DFT results

compound	space group	system	method	result
(100)-oriented RbKMgH$_4$ surface	I4mm, no. 107	8.1 Å film	r2SCAN meta-GGA	surface energy 0.36 J m-2
TiGe$_3$O$_8$	P2/m, no. 10	neutral point defect $\mathrm{V_{O}}$ (site 3 of 4), 48-atom cell	r²SCANh	calculated widest DOS gap near the Fermi level E$_F$ 1.783 eV; calculated energy gap between occupied and unoccupied states 1.783 eV